Simulation summary

LAK ΔSCF on r2SCAN geometries gives an O atom (neighbours Ga at 1.78 Å (which has 4 O), Zn at 1.94 Å (4 O), Zn at 2.00 Å (3 O); 2.73 Å from the defect) at an O vacancy holding one H (charge +1; as H on metal; the missing O was bonded to 1 In, 1 Ga and 2 Zn; nearest metals Zn at 1.6 Å, In at 2.2 Å, Zn at 2.6 Å, Ga at 3.1 Å and In at 3.4 Å) in amorphous InGaZnO4 quenched at 270 K/ps (remark: not checked against measurements; a learned potential made the glass; includes a lasting rearrangement of the glass; without the cell's charged background, about 0.2 eV higher per unit of positive charge) an O 1s BE shift vs. mean O BE of the defect-free film of -0.18 eV.